Simulation summary

compound  symmetry  theory  compression modulus [GPa]
LaNiZn  C2/m, #12  DFT (r2SCAN)  61
Hf3Lu4S12  C2/m, #12  r2SCAN+D4  35
ReSSe  P-1, #2  r2SCAN+rVV10  56
Cu3Ga3Ir7Li3Sb4Ti7  R3, #146  DFT (r2SCAN)  155